Simulation summary

Nb2WRh9 [P4/mmm] by r2SCAN => electrons per atom (filled shells, Nb 4d) 4.0, band centre from the Fermi level (filled shells, Nb 4d) -3.39 eV, electrons per atom (filled shells, W 5d) 4.7, band centre from the Fermi level (filled shells, W 5d) -3.76 eV, electrons per atom (filled shells, Rh 4d) 8.2, band centre from the Fermi level (filled shells, Rh 4d) -3.22 eV